{"formula": "Ba2Te3", "sg": "#109", "xc": "DFT-r2SCAN", "net moment [μB/atom]": 0.00}
{"formula": "TiS", "sg": "#194", "xc": "r2SCAN+rVV10", "plasma frequency along a [eV]": 3.38, "plasma frequency along b [eV]": 3.38, "plasma frequency along c [eV]": 3.11, "highest plasma frequency of any direction [eV]": 3.38}
{"formula": "CaC2-type BaO2", "xc": "PBEsol, with HSE06's band energies", "weighted electron mobility, the mobility times the density-of-states mass to the power 3/2 [cm²/(V s)]": 14, "electron mobility along c, where the crystal is tetragonal, trigonal or hexagonal [cm²/(V s)]": 13}
{"formula": "CoCaN", "sg": "#131", "case": "(001)-oriented surface", "xc": "DFT-r2SCAN", "surface energy [J/m2]": 1.37}